{"formula": "Ca2Ag2Al", "sg": "No. 12", "xc": "DFT (r2SCAN)", "electronic DOS at the Fermi energy [per eV per atom]": 0.62}
{"formula": "Pd5ZnP", "sg": "No. 123", "xc": "DFT (r2SCAN)", "electronic DOS at the Fermi energy [per eV per atom]": 0.30}
{"formula": "Y6C2PS3", "sg": "No. 12", "xc": "DFT (r2SCAN)", "electronic DOS at the Fermi energy [per eV per atom]": 0.16}
{"formula": "Y5SbAs4", "sg": "No. 87", "xc": "r2SCAN+rVV10", "electronic DOS at the Fermi energy [per eV per atom]": 0.088}
{"formula": "Pd2BiSb", "sg": "No. 187", "xc": "DFT (r2SCAN)", "electronic DOS at the Fermi energy [per eV per atom]": 0.44}
{"formula": "Mg2Pd5Cu", "sg": "Pbam", "xc": "DFT (r2SCAN)", "electronic DOS at the Fermi energy [per eV per atom]": 0.45}
{"formula": "AuInAl", "sg": "No. 129", "xc": "DFT (r2SCAN)", "electronic DOS at the Fermi energy [per eV per atom]": 0.28}
{"formula": "Ti3Co", "sg": "No. 63", "xc": "DFT (r2SCAN)", "electronic DOS at the Fermi energy [per eV per atom]": 0.86}
{"formula": "Co3Sn4", "sg": "No. 12", "xc": "DFT (r2SCAN)", "electronic DOS at the Fermi energy [per eV per atom]": 0.49}
{"formula": "Hf3V4Fe2", "sg": "No. 2", "xc": "DFT (r2SCAN)", "electronic DOS at the Fermi energy [per eV per atom]": 0.68}
{"formula": "TaW2Mo", "sg": "No. 47", "xc": "DFT (r2SCAN)", "electronic DOS at the Fermi energy [per eV per atom]": 0.37}
{"formula": "BaCuAs2", "sg": "No. 42", "xc": "DFT (r2SCAN)", "electronic DOS at the Fermi energy [per eV per atom]": 0.68}
{"formula": "Mn4Au2CN", "sg": "No. 164", "xc": "DFT (r2SCAN)", "electronic DOS at the Fermi energy [per eV per atom]": 0.33}
{"formula": "SrCaPtZn", "sg": "No. 38", "xc": "DFT (r2SCAN)", "electronic DOS at the Fermi energy [per eV per atom]": 0.56}
{"formula": "Mg2Zn", "sg": "No. 62", "xc": "DFT (r2SCAN)", "electronic DOS at the Fermi energy [per eV per atom]": 0.36}
{"formula": "PtAgAu2", "sg": "No. 8", "xc": "DFT (r2SCAN)", "electronic DOS at the Fermi energy [per eV per atom]": 0.34}